First-principles data

- ThTe2 (Pnma), (100) surface: r2SCAN+rVV10 surface energy 0.55 J/m²
- Os3W2TiN2(10-10) (#164): r²SCAN surface energy 2.83 J/m²
- Cs2PdI2Cl4 (I4/mmm), (101) surface, another cut: r2SCAN+rVV10 (remark: may be polar) surface energy 0.29 J/m²
- IrOsPa6Ba2(111) (#225): r²SCAN surface energy 0.53 J/m²